First-principles data

- tetragonal rutile SnO₂, oxygen vacancies, charge +2, no free-carrier scattering, 1e20 defects/cm³, averaged over directions: HSE06 (partly with r²SCAN force constants) + T-matrix and Boltzmann transport (remark: the same calculation in r2SCAN missed its lab check on dopants that give free carriers; the defect's scattering is probably a little low; a lower structure may have been missed; this charge state may not be the stable one) phonon heat conductivity at a temperature of 200 K 50.6 W/(m·K), phonon heat conductivity at a temperature of 400 K 26.4 W/(m·K), phonon heat conductivity at a temperature of 600 K 17.9 W/(m·K)